Computed values

When the complex formed by an iron-on-gallium substitution and a magnesium-on-gallium substitution in monoclinic Ga$_{2}$O$_{3}$ (q = -1, S = 5/2, 6-fold and 6-fold coordinated Ga sites with mean O–Ga distances of 2.00 and 2.00 Å, approximate C1 symmetry) is calculated with DD-PBE0 on HSE06 geometries, the total spin population on the Fe atoms is 4.31 electrons, the total spin population on the Ga atoms is 0.04 electrons, the total spin population on the Mg atoms is 0.00 electrons and the total spin population on the O atoms is 0.65 electrons.